{"formula": "SiO2–Al2O3–CaO glass (69.5 mol% SiO2, 19.8 mol% Al2O3, 10.8 mol% CaO)", "xc": "r²SCAN+rVV10", "remark": "a learned potential made the glass", "specific heat capacity in the harmonic approximation at 100 K [kJ/(kg K)]": 0.265, "specific heat capacity in the harmonic approximation at 150 K [kJ/(kg K)]": 0.421, "specific heat capacity in the harmonic approximation at 200 K [kJ/(kg K)]": 0.552, "specific heat capacity in the harmonic approximation at 250 K [kJ/(kg K)]": 0.660, "specific heat capacity in the harmonic approximation at 300 K [kJ/(kg K)]": 0.750, "specific heat capacity in the harmonic approximation at 400 K [kJ/(kg K)]": 0.882}
{"formula": "amorphous C95H5 at 3.389 g/cm³", "xc": "r²SCAN+rVV10", "remark": "a learned potential made the glass; the glass is under strong stress", "specific heat capacity in the harmonic approximation at 100 K [kJ/(kg K)]": 0.0351, "specific heat capacity in the harmonic approximation at 150 K [kJ/(kg K)]": 0.119, "specific heat capacity in the harmonic approximation at 200 K [kJ/(kg K)]": 0.250, "specific heat capacity in the harmonic approximation at 250 K [kJ/(kg K)]": 0.409, "specific heat capacity in the harmonic approximation at 300 K [kJ/(kg K)]": 0.579, "specific heat capacity in the harmonic approximation at 400 K [kJ/(kg K)]": 0.905}
{"formula": "Ge15As11Se55S19 glass (at.%)", "xc": "r²SCAN+rVV10", "remark": "a learned potential made the glass", "specific heat capacity in the harmonic approximation at 500 K [kJ/(kg K)]": 0.353, "specific heat capacity in the harmonic approximation at 600 K [kJ/(kg K)]": 0.356}
{"formula": "Ta2O5–Y2O3–Al2O3 glass (59 mol% Ta2O5, 22 mol% Y2O3, 19 mol% Al2O3)", "xc": "r²SCAN+rVV10", "remark": "a learned potential made the glass", "specific heat capacity in the harmonic approximation at 500 K [kJ/(kg K)]": 0.409, "specific heat capacity in the harmonic approximation at 600 K [kJ/(kg K)]": 0.424}
{"formula": "amorphous B63H18N12C7 at 1.759 g/cm³", "xc": "r²SCAN+rVV10", "remark": "a learned potential made the glass", "specific heat capacity in the harmonic approximation at 100 K [kJ/(kg K)]": 0.202, "specific heat capacity in the harmonic approximation at 150 K [kJ/(kg K)]": 0.413, "specific heat capacity in the harmonic approximation at 200 K [kJ/(kg K)]": 0.652, "specific heat capacity in the harmonic approximation at 250 K [kJ/(kg K)]": 0.892, "specific heat capacity in the harmonic approximation at 300 K [kJ/(kg K)]": 1.11, "specific heat capacity in the harmonic approximation at 400 K [kJ/(kg K)]": 1.47}
{"formula": "Ge28Sb9Te63 glass (at.%)", "xc": "r²SCAN+rVV10", "remark": "a learned potential made the glass", "specific heat capacity in the harmonic approximation at 100 K [kJ/(kg K)]": 0.180, "specific heat capacity in the harmonic approximation at 150 K [kJ/(kg K)]": 0.201, "specific heat capacity in the harmonic approximation at 200 K [kJ/(kg K)]": 0.210, "specific heat capacity in the harmonic approximation at 250 K [kJ/(kg K)]": 0.215, "specific heat capacity in the harmonic approximation at 300 K [kJ/(kg K)]": 0.217, "specific heat capacity in the harmonic approximation at 400 K [kJ/(kg K)]": 0.220}
{"formula": "N52Si48 glass (mass density 2.539 g cm⁻³)", "xc": "r²SCAN+rVV10", "remark": "a learned potential made the glass", "specific heat capacity in the harmonic approximation at 100 K [kJ/(kg K)]": 0.181, "specific heat capacity in the harmonic approximation at 150 K [kJ/(kg K)]": 0.339, "specific heat capacity in the harmonic approximation at 200 K [kJ/(kg K)]": 0.484, "specific heat capacity in the harmonic approximation at 250 K [kJ/(kg K)]": 0.609, "specific heat capacity in the harmonic approximation at 300 K [kJ/(kg K)]": 0.712, "specific heat capacity in the harmonic approximation at 400 K [kJ/(kg K)]": 0.862}
{"formula": "C0.6H0.4 glass (mass density 1.737 g cm⁻³)", "xc": "r²SCAN+rVV10", "remark": "a learned potential made the glass", "specific heat capacity in the harmonic approximation at 500 K [kJ/(kg K)]": 1.68, "specific heat capacity in the harmonic approximation at 600 K [kJ/(kg K)]": 1.93}
{"formula": "Ta2O5–Ga2O3–Bi2O3 glass (69 mol% Ta2O5, 26 mol% Ga2O3, 5 mol% Bi2O3)", "xc": "r²SCAN+rVV10", "remark": "a learned potential made the glass", "specific heat capacity in the harmonic approximation at 100 K [kJ/(kg K)]": 0.138, "specific heat capacity in the harmonic approximation at 150 K [kJ/(kg K)]": 0.200, "specific heat capacity in the harmonic approximation at 200 K [kJ/(kg K)]": 0.248, "specific heat capacity in the harmonic approximation at 250 K [kJ/(kg K)]": 0.285, "specific heat capacity in the harmonic approximation at 300 K [kJ/(kg K)]": 0.312, "specific heat capacity in the harmonic approximation at 400 K [kJ/(kg K)]": 0.349}
{"formula": "amorphous B67Ca33 oxide", "xc": "r²SCAN+rVV10", "remark": "a learned potential made the glass", "specific heat capacity in the harmonic approximation at 100 K [kJ/(kg K)]": 0.316, "specific heat capacity in the harmonic approximation at 150 K [kJ/(kg K)]": 0.476, "specific heat capacity in the harmonic approximation at 200 K [kJ/(kg K)]": 0.607, "specific heat capacity in the harmonic approximation at 250 K [kJ/(kg K)]": 0.718, "specific heat capacity in the harmonic approximation at 300 K [kJ/(kg K)]": 0.811, "specific heat capacity in the harmonic approximation at 400 K [kJ/(kg K)]": 0.957}
{"formula": "Ca64Ti26La10 glass (at.%)", "xc": "r²SCAN", "remark": "a learned potential made the glass; the alloy has partly unmixed", "specific heat capacity in the harmonic approximation at 100 K [kJ/(kg K)]": 0.361, "specific heat capacity in the harmonic approximation at 150 K [kJ/(kg K)]": 0.418, "specific heat capacity in the harmonic approximation at 200 K [kJ/(kg K)]": 0.443, "specific heat capacity in the harmonic approximation at 250 K [kJ/(kg K)]": 0.455, "specific heat capacity in the harmonic approximation at 300 K [kJ/(kg K)]": 0.462, "specific heat capacity in the harmonic approximation at 400 K [kJ/(kg K)]": 0.469}
{"formula": "SiO2–MgO glass (64 mol% SiO2, 36 mol% MgO)", "xc": "r²SCAN+rVV10", "remark": "a learned potential made the glass", "specific heat capacity in the harmonic approximation at 100 K [kJ/(kg K)]": 0.275, "specific heat capacity in the harmonic approximation at 150 K [kJ/(kg K)]": 0.443, "specific heat capacity in the harmonic approximation at 200 K [kJ/(kg K)]": 0.581, "specific heat capacity in the harmonic approximation at 250 K [kJ/(kg K)]": 0.693, "specific heat capacity in the harmonic approximation at 300 K [kJ/(kg K)]": 0.784, "specific heat capacity in the harmonic approximation at 400 K [kJ/(kg K)]": 0.918}
{"formula": "Al2O3–ZrO2–La2O3 glass (36.6 mol% Al2O3, 47.3 mol% ZrO2, 16 mol% La2O3)", "xc": "r²SCAN+rVV10", "remark": "a learned potential made the glass", "specific heat capacity in the harmonic approximation at 500 K [kJ/(kg K)]": 0.596, "specific heat capacity in the harmonic approximation at 600 K [kJ/(kg K)]": 0.620}
{"formula": "ZnO-SnO2 glass (molar ratio 61:39)", "xc": "r²SCAN+rVV10", "remark": "a learned potential made the glass", "specific heat capacity in the harmonic approximation at 100 K [kJ/(kg K)]": 0.195, "specific heat capacity in the harmonic approximation at 150 K [kJ/(kg K)]": 0.281, "specific heat capacity in the harmonic approximation at 200 K [kJ/(kg K)]": 0.347, "specific heat capacity in the harmonic approximation at 250 K [kJ/(kg K)]": 0.395, "specific heat capacity in the harmonic approximation at 300 K [kJ/(kg K)]": 0.430, "specific heat capacity in the harmonic approximation at 400 K [kJ/(kg K)]": 0.474}
{"formula": "B0.53Si0.47O1.02N0.48 glass", "xc": "r²SCAN+rVV10", "remark": "a learned potential made the glass; the cells have voids", "specific heat capacity in the harmonic approximation at 100 K [kJ/(kg K)]": 0.259, "specific heat capacity in the harmonic approximation at 150 K [kJ/(kg K)]": 0.414, "specific heat capacity in the harmonic approximation at 200 K [kJ/(kg K)]": 0.555, "specific heat capacity in the harmonic approximation at 250 K [kJ/(kg K)]": 0.680, "specific heat capacity in the harmonic approximation at 300 K [kJ/(kg K)]": 0.789, "specific heat capacity in the harmonic approximation at 400 K [kJ/(kg K)]": 0.963}
{"formula": "amorphous Si80B20 oxynitride with 30% N", "xc": "r²SCAN+rVV10", "remark": "a learned potential made the glass", "specific heat capacity in the harmonic approximation at 500 K [kJ/(kg K)]": 1.00, "specific heat capacity in the harmonic approximation at 600 K [kJ/(kg K)]": 1.08}